DFT results

## film of orthorhombic Ta3I7(001) on tetragonal SrZnF4(112)
r2SCAN+rVV10 results
ideal work of separation (W_sep): 0.20 J/m^2
closest atomic contact across the interface: 3.18 angstrom
interface dipole Δ: -0.36 eV

## film of trigonal SrMg2Sb2(10-11) on orthorhombic ScAlN2(100) [wurtzite (11-20)]
r2SCAN+rVV10 results
ideal work of separation (W_sep): 1.05 J/m^2
closest atomic contact across the interface: 2.04 angstrom
interface dipole Δ: 0.79 eV

## film of rhombohedral NaHoS2(10-14) on tetragonal AlInP2(001) [zincblende (100)]
r2SCAN+rVV10 results
ideal work of separation (W_sep): 0.93 J/m^2
closest atomic contact across the interface: 2.71 angstrom
interface dipole Δ: -0.85 eV

## film of cubic TiN(100) on rhombohedral Sb(0001)
r2SCAN+rVV10 results
ideal work of separation (W_sep): 0.64 J/m^2
closest atomic contact across the interface: 3.03 angstrom
ΔΦ (film relative to the substrate): -1.42 eV

## film of trigonal Mg4Ta2O9(0001) on hexagonal CdSe(0001)A
r2SCAN+rVV10 results
ideal work of separation (W_sep): 0.87 J/m^2
closest atomic contact across the interface: 2.37 angstrom
interface dipole Δ: -1.53 eV

## P63/mmc Sc2O2S(0001) on Immm Na2PtO2(011)
r2SCAN+rVV10 results
ideal work of separation (W_sep): 0.63 J/m^2
closest atomic contact across the interface: 2.08 angstrom
interface dipole Δ: 2.12 eV

## film of orthorhombic FeAl6(001) on hexagonal CdSe(10-10)
r2SCAN+rVV10 results
remark: this method failed a lab check: work of separation
ideal work of separation (W_sep): 0.98 J/m^2

## film of cubic ScS(100) on orthorhombic InS(100)
r2SCAN+rVV10 results
remark: this method failed a lab check: work of separation
ideal work of separation (W_sep): 0.91 J/m^2